- Eu5Ru2O12 (#12): r²SCAN volume 13.8 Å³ per atom